Calculated properties

## BiSc2Se (space group #166)
r2SCAN results
distance between the nearest scandium and selenium atoms: 2.78 Å
distance between the nearest scandium and bismuth atoms: 2.96 Å

## ordered GaSe0.75S0.25 (space group #186), S-site vacancy
r2SCAN+rVV10 with HSE06 band edges results
transition level ε(1−/0) measured from the VBM: 1.14 eV
transition level ε(1−/0) measured down from the CBM: 0.84 eV
transition level ε(2−/1−) measured from the VBM: 1.20 eV
transition level ε(2−/1−) measured down from the CBM: 0.78 eV

## bulk 2H-WSe2, Ca interstitial migration, q = +2
HSE06 results
remark: r2SCAN's barrier changed by -0.26 eV from the smaller supercell to the larger, so it may not be converged in the cell's size
migration barrier within the (0 0 1) plane: 1.46 eV

## SrSc4O6 (space group Cmcm), (001) surface, ending in half a plane of SrO over O
r2SCAN results
surface energy: 1.2 J/m²

## GaLiK2F6 (space group #225), Ga-site vacancy
r2SCAN with HSE06 band edges results
remark: further charges may be stable
ZPL position for electron capture by a center of charge -2: 3.86 eV
relaxation energy for electron capture in charge state -2: 2.81 eV
mean phonon energy ħω for electron capture at q = -2: 47 meV
HR factor S, lower limit (e⁻ capture, charge state -2): 59.8
classical barrier for electron capture by multiphonon emission at a center of charge -2: 0.10 eV
E_em (radiative e⁻ capture, initial charge -2): 1.05 eV

## antifluorite SnMg2, Sb substituting for Sn
HSE06 results
transition level ε(0/1+) measured from the VBM: 0.20 eV
transition level ε(0/1+) measured down from the CBM: 0.00 eV

## (210)-oriented delta-Y2Si2O7 surface (space group #62), outermost layer O, subsurface O and O, from the bulk band edges
HSE06 results
VBM depth below vacuum: 8.9 eV

## (010)-oriented Ga3Pd7 surface (space group #12), outermost layer Ga3Pd7, subsurface Ga3Pd7
r2SCAN results
surface energy: 1.6 J/m²

## (100)-oriented HfPdF6 surface (space group #225), outermost layer F, subsurface PdHfF4
r2SCAN results
local moment on the palladium atoms nearest the surface: 1.42 μ_B

## AlCuGeS4 (space group #82), Sb substituting for Ge
HSE06 results
transition level ε(0/1+) measured from the VBM: 1.44 eV
transition level ε(0/1+) measured down from the CBM: 1.53 eV
transition level ε(1−/0) measured from the VBM: 1.72 eV
transition level ε(1−/0) measured down from the CBM: 1.25 eV

## chalcopyrite AlAgTe2, Te-on-Al antisite defect
r2SCAN+rVV10 with HSE06 band edges results
transition level ε(3−/2−) measured from the VBM: 1.82 eV
transition level ε(3−/2−) measured down from the CBM: 0.29 eV

## wurtzite InN (space group P63mc), O on N's site
HSE06 results
remark: further charges may be stable
transition level ε(0/1+) measured from the VBM: 0.67 eV
transition level ε(0/1+) measured down from the CBM: 0.00 eV

## (010)-oriented CoMn5 surface (space group #65), outermost layer 2 Mn, subsurface MnCo
r2SCAN results
surface energy: 1.6 J/m²

## (110)-oriented CuZrSc2 surface (space group #123), outermost layer CuZrSc2, subsurface CuZrSc2
r2SCAN results
vertical relaxation of surface zirconium (negative towards the centre of the slab): -0.21 Å
vertical relaxation of surface copper (negative towards the centre of the slab): -0.23 Å
vertical relaxation of surface scandium (negative towards the centre of the slab): -0.04 Å

## ordered ZrSe0.5S1.5 (space group #12), F substituting for S, Wyckoff position 4i (0.37, 0, 0.05), at the chemical potential limit that most favours the defect
r2SCAN+rVV10 with HSE06 band edges results
formation energy for E_F in the middle of the band gap: 0.23 eV

## monoclinic HfO2 (space group #14), F substituting for O next to C substituting for O
HSE06 results
net spin moment at charge +4: 1 μ_B
net spin moment at charge +2: 1 μ_B
net spin moment at charge -1: 0 μ_B